DFT results

Q: What does r2SCAN+rVV10 on rev-vdW-DF2 geometries give for an ordered monolayer of the thiol C12H23F3S (R-SH → RS* + ½ H2, R = 12,12,12-trifluorododecyl) on bare (111)-oriented copper surface (areal density 3.04 nm⁻², 1-molecule supercell) (remark: this kind of calculation missed its lab check; without the metal adatoms that real thiolates bind; such changes were mostly too negative)?
A: The change in work function after coating (Δφ) is -0.29 eV.

Task: estimate the r2SCAN+rVV10 result for a free-standing (111) slab of polar orthorhombic (Pca21) HfO$_2$ with 5 cation layers (polar along c, added F⁻/H⁺ ion pairs at 1 per 45 Å² cell, anion on the positive face and cation on the negative) (remark: not checked against measurements; sensitive to the arrangement of H).
Answer: E$_{vac}$(P+ face) − E$_{vac}$(P− face) 1.43 eV and change in ionization potential relative to the bare film (from the bulk VBM, averaged over both surfaces) -0.17 eV

Task: estimate the PBE0-D3(BJ)//ωB97X-D3(BJ) result for the gas-phase dissociative electron attachment e⁻ + Et2S → CH3CH2SCH2 + CH3⁻ (parent molecule: diethyl sulfide) (remark: not checked against measurements).
Answer: 0 K thermochemical threshold energy 3.42 eV

Task: estimate the r2SCAN meta-GGA result for an O atom (neighbours Ga at 1.92 Å (which has 4 O), Zn at 1.98 Å (5 O), In at 2.23 Å (5 O), In at 2.35 Å (5 O); 2.49 Å from the defect) at interstitial H (charge -1; as H on metal; nearest metals In at 1.9 Å, Ga at 2.0 Å, Zn at 2.6 Å, Ga at 3.1 Å and Zn at 3.4 Å) in InGaZnO$_4$ in the amorphous phase (remark: such values missed their lab check; a learned potential made the glass; usually not the lowest form at this charge).
Answer: C_Q(¹⁷O) 3.68 MHz and EFG tensor asymmetry 0.80

Q: What does r2SCAN+rVV10 give for the reaction O-H* + Hf(MeCp)2Me(OMe) → O-Hf(MeCp)2(OMe)* + CH4 (Hf(MeCp)2Me(OMe) = methoxo(methyl)bis(methylcyclopentadienyl)hafnium) at a full inhibitor layer of (dimethylamino)trimethylsilane (bound by SiMe3(NMe2) + H* → SiC3H9* + C2H7N; 2.8 per nm²), less one molecule per cell, on non-crystalline SiO$_2$ with 4.1 surface OH groups per square nanometer (supercell area of 1.45 nm²) (remark: one patch of a glass that a learned potential made; the slab has a lower form)?
A: The partial charge of the reacting O atom at the transition state from Bader analysis is -1.52 e, the partial charge of the reacting H atom at the transition state from Bader analysis is 0.52 e, the partial charge of the reacting Hf atom at the transition state from Bader analysis is 2.33 e and the partial charge of the reacting C atom at the transition state from Bader analysis is -0.51 e.

Q: What does TASK on r2SCAN geometries give for Zn-doped InAs (F-43m, 2.8×10²⁰ cm⁻³, 1.56% of In sites substituted) (neutral dopants in a periodic supercell, lattice constants fixed at the undoped r2SCAN+rVV10 values, without SOC) (remark: not checked against measurements)?
A: The p/N$_A$ is 1.

Q: What does r2SCAN+rVV10//rev-vdW-DF2 give for the reaction Ru(dmpd)2* → Ru(dmpd)* + dmpd* on Ru(0001) (dmpd: 2,4-dimethylpentadienyl) (remark: the same calculation in rev-vdW-DF2 missed its lab check; the saddle is mainly another motion than the bond's breaking; further bonds break past the saddle)?
A: The activation energy from the adsorbed reactant is 0.92 eV and the energy of the activated complex relative to the reactant in the gas phase is -0.61 eV.

Task: estimate the CCSD(T)//ωB97X-D3(BJ) result for gaseous Ir(CO)(CNMe) (name: carbonyl(methyl isocyanide)iridium) (remark: not checked against measurements).
Answer: vertical ionization energy 7.50 eV, adiabatic electron affinity EA_ad 1.61 eV and negative-ion vertical detachment energy 2.63 eV

Q: What does RPBE ΔSCF on r2SCAN+rVV10 geometries give for a C atom (in C6H18HfN3; bonded to 3 H and N; one of 6 alike) of the adsorbed product of the step O-H* + Hf(NMe2)4 → O-Hf(NMe2)3* + HNMe2 on (111)-oriented TiN with O on every N site of the next growth layer and H attached to one of every three such O atoms (adsorption density 1.08 nm⁻²) (remark: its lab check passed, but had no case like this; an idealized termination; the product may have lower forms; the hole is probably overscreened in this small cell)?
A: The C 1s BE (vs. E$_F$, one-point calibration to experiment) is 286.26 eV.

Task: estimate the HSE06 ΔSCF on r2SCAN+rVV10 geometries result for a C atom (bonded to H and 2 C, and to N of the surface) of intact adsorbed pyridine on bare (0001) β-Si$_3$N$_4$ (adsorption density 0.67 nm⁻²) (remark: its lab check passed, but had no case like this; the surface is metastable, as it has a lower form).
Answer: C 1s core ionization energy (relative to the vacuum level of the surface with no adsorbate, calibrated using one experimental peak) 291.61 eV

Q: What does r2SCAN-D4//ωB97X-D3(BJ) give for the pre-reaction complex of the gas-phase ligand exchange Nb(CH$_3$)$_3$Cl$_2$ + SiH$_2$Cl$_2$ → Nb(CH$_3$)$_2$Cl$_3$ + SiH$_2$ClCH$_3$ (spin multiplicity 1) (remark: not checked against measurements)?
A: The ΔH_298 with respect to the isolated reactants is -9.0 kJ mol⁻¹.

Task: estimate the r2SCAN meta-GGA result for a cobalt-on-silicon substitution (Co$_{\mathrm{Si}}$) in 4H-CSi (hexagonal Si site, spin moment 3 μB in charge state 0 and 4 μB in charge state -1, metastable in charge state 0) (remark: the spin is unsure; this method missed its lab check).
Answer: acceptor ionization energy (-/0) 0.81 eV and (-/0) charge transition level below the CBM 1.79 eV

Q: What does r2SCAN-D4//ωB97X-D3(BJ) give for the initial complex formed between Ru(CO)$_3$ and CH$_3$CH$_2$I in the gas phase before the oxidative-addition step that yields Ru(C$_2$H$_5$)I(CO)$_3$ (spin multiplicity 1) (remark: not checked against measurements)?
A: The ΔH_298 with respect to the isolated reactants is -122.2 kJ mol⁻¹.

Task: estimate the rev-vdW-DF2 result for SiH$_2$Cl surface species on an MoSi$_2$(112) slab (tetragonal, Si-terminated) (remark: this method missed its lab check; some starts fell apart, so it may be short-lived).
Answer: formation energy E$_f$ with respect to gaseous SiH$_4$, HCl and H$_2$ -1.66 eV

Q: What does HSE06 (relaxed in HSE06) give for fluorine substituting for oxygen in amorphous indium gallium oxide with In:Ga = 3:1 (site-averaged, E$_F$ at the CBM, relative to ½F$_2$ and ½O$_2$) (remark: a learned potential made the glass; not checked against measurements; some sites trap no further electrons; some of its traps are shallow in r2SCAN, and may ionise in a larger cell)?
A: The formation energy at charge -1 is 1.46 eV.

Task: estimate the ωB97X-D3(BJ) result for the reactant complex of the gas-phase oxidative addition Rh(Me-amd)(CO) + HCl → RhH(Me-amd)Cl(CO) (singlet; Me-amd: N,N'-dimethylacetamidinate).
Answer: S$_{rel}$ (298 K, 1 bar, separated reactants as zero) -128.6 J/(mol K) and Hirshfeld charge of the first reactant fragment -0.18 e

Task: estimate the r2SCAN on HSE06 geometries result for the iron–zinc complex (Fe$_{\mathrm{i}}$–Zn$_{\mathrm{Si}}$) in Si (charge -1, spin 3/2, about C3v symmetry, nucleus: Si with 3 Si at 2.34 to 2.37 Å, 1 Zn at 2.42 Å and 1 Fe at 2.65 Å, 2.65 Å from the atom with the most spin, mean of 3 alike).
Answer: local spin population from Voronoi analysis 0.040 electrons

Task: estimate the LAK ΔSCF on r2SCAN geometries result for a Ti atom (bonded to 5 N at 2.02 to 2.12 Å; 2.2 Å into the electrode from the electrode's outer plane) in a stack of amorphous SiO$_2$ film with TiN(001) top and bottom electrodes and 1.7 × 10¹⁴ cm⁻² of extra oxygen (remark: atoms' shifts narrowly missed their lab check; one small model of the interface).
Answer: Ti 2p3/2 BE (vs. E$_F$, calibrated to one measured line) 454.77 eV and Ti 2p core-level shift relative to the mean binding energy inside the electrode -0.20 eV

Q: What does r2SCAN meta-GGA give for NNb (space group No. 225) (tensile axis ∥ [111], all other σ$_{ij}$ = 0) (remark: in r2SCAN the structure is unstable, or nearly so, even before it's strained)?
A: The length of the most stretched Nb–N bond at 0% tensile strain is 2.206 Å, the length of the most stretched Nb–N bond at 1% tensile strain is 2.207 Å, the length of the most stretched Nb–N bond at 2.5% tensile strain is 2.210 Å, the length of the most stretched Nb–N bond at 5% tensile strain is 2.216 Å, the length of the most stretched Nb–N bond at 7.5% tensile strain is 2.222 Å and the length of the most stretched Nb–N bond at 10% tensile strain is 2.230 Å.

Q: What does rev-vdW-DF2 give for HN(CH$_3$)$_2$ adsorbed at the Al-terminated γ-TiAl(110) surface?
A: The ΔZPVE on adsorption is 0.07 eV, the q$_{ads}$ (Bader) is -0.10 e, the change in work function due to adsorption of one adsorbate per 1.37 nm² is -0.76 eV and the highest harmonic wavenumber of the adsorbate is 3290 1/cm.

Task: estimate the RPBE result for L12 Al$_3$Zr (remark: not checked against measurements).
Answer: S$_F$, summed over both spins 31.5 Å⁻², Fermi velocity averaged over the Fermi surface 8.62 ×10⁵ m/s and Fermi-level DOS per atom 0.441 states/(eV atom)

Q: What does PBE0-D3(BJ)//ωB97X-D3(BJ) give for electron-impact dissociative attachment of SeF$_4$ gas forming SeF$_3$ and F⁻ (remark: not checked against measurements)?
A: The 0 K thermochemical threshold energy is 0.53 eV.

Task: estimate the r2SCAN meta-GGA result for an In atom (bonded to 6 O at 2.15 to 2.27 Å) in non-crystalline In–Ga–Zn oxide with [In]:[Ga]:[Zn] = 2:1:1 (defect-free, melt-quenched sample 1) (remark: such values missed their lab check, which had only other elements; a learned potential made the glass).
Answer: ¹¹⁵In nuclear quadrupole coupling constant (C_Q) -139 MHz and EFG tensor asymmetry 0.61

Task: estimate the HSE06 on r2SCAN+rVV10 geometries result for a free-standing (001) slab of polar orthorhombic (Pca21) ZrO$_2$ with 6 cation layers (c-axis polarization, 27 Å² cell, 4 H$_2$O added to each surface, 1 H⁺ relocated from the positively poled to the negatively poled surface) (remark: not checked against measurements; some molecules are loosely bound and turn easily; sensitive to the arrangement of H; the k-mesh can miss a band edge).
Answer: ionization potential E$_{vac}$ − E$_{VBM}$ at the positively polarized surface 7.36 eV, ionisation energy at the polarisation's negative face 7.48 eV, E$_{vac}$ − E$_{CBM}$ at the positive polar face 1.85 eV, electron affinity E$_{vac}$ − E$_C$ on the side with negative bound polarization charge 1.96 eV and calculated bandgap (counting any surface states) 5.52 eV

Q: What does ωB97M-V//ωB97X-D3(BJ) give for GeH$_3$⁺ formation by elimination of neutral ZrCl$_3$ from gas-phase Zr(GeH$_3$)Cl$_3$⁺ (remark: not checked against measurements)?
A: The 0 K dissociation energy is 1.32 eV.

Q: What does one-shot HSE06 on r2SCAN+rVV10 orbitals and geometries give for a free-standing (001) slab of polar orthorhombic (Pca21) HfO$_2$ with 6 cation layers (polar direction c, 1×2 lateral cell, positive face capped with 2 OH⁻ and negative face with 2 H⁺, 1 Be atoms on the Hf sublattice and 1 vacant O site per 52 Å² cell, dopants confined to the outermost cation layer of the negative-polarity face) (remark: the same calculation in r2SCAN+rVV10 missed its lab check; includes a lasting rearrangement of the host; the doped film is only metastable with the dopants in the middle)?
A: The segregation energy from the film's middle (negative if favorable) is -2.024 eV per Be.

Task: estimate the rev-vdW-DF2 result for the conversion of adsorbed Al(CH$_3$)$_2$ClI and adsorbed TaI$_4$ into adsorbed Ta(CH$_3$)I$_4$ and adsorbed Al(CH$_3$)ClI on Al-terminated Al$_3$Ta(110) (remark: this method puts whole depositions too far uphill).
Answer: reaction energy with each species adsorbed separately 0.61 eV

Task: estimate the r2SCAN+rVV10 result for CF$_4$ on hydroxylated α-Al$_2$O$_3$(0001) with 15.3 bridging OH per nm² (molecular adsorption, coverage 0.73 nm⁻²).
Answer: surface deformation energy 0.00 eV, adsorbate deformation energy 0.00 eV, interaction energy of the deformed adsorbate and surface -0.28 eV, change in nonlocal dispersion energy on adsorption -0.16 eV, ΔZPVE upon adsorption 0.01 eV and highest harmonic vibrational frequency of the adsorbate 1241 1/cm

Task: estimate the r2SCAN with HSE06 band edges result for C on Zn's site in wurtzite ZnO (space group P63mc) (with the pure elements as reservoirs) (remark: not checked against measurements).
Answer: defect formation energy E^f for a mid-gap Fermi level 2.42 eV and most stable charge state with the Fermi level at midgap 2 e

Task: estimate the r2SCAN+rVV10 result for the reaction H(g) → H(surface) on Ir(111) slab, initially bare, with H surface coverage of 1.3 atoms per square nanometre (cell area 0.76 nm²) (remark: this method missed its lab check).
Answer: average reaction energy from zero to this coverage -2.96 eV

Q: What does harmonic transition-state theory on optB88-vdW//rev-vdW-DF2 give for the reaction Mo((CH3)3CN)(N(CH3)2)2* → Mo(N(CH3)2)2* + (CH3)3CN* on Mo(321) (remark: the same calculation in rev-vdW-DF2 missed its lab check on barriers)?
A: The lg(k$_{fwd}$/s⁻¹) at 200 °C is 8.4, the lg(k$_{fwd}$/s⁻¹) at 300 °C is 9.2, the lg(k$_{fwd}$/s⁻¹) at 400 °C is 9.7 and the lg(k$_{rev}$/s⁻¹) at 300 °C, site-normalised, unit coverages is 1.5.

Q: What does r2SCAN-D4//ωB97X-D3(BJ) give for the gas-phase dissociative ionization e⁻ + Rh(EtCp)(C2H4) → Rh(C2H4)⁺ + EtCp + 2 e⁻ (remark: not checked against measurements)?
A: The 0 K thermochemical threshold energy is 10.46 eV.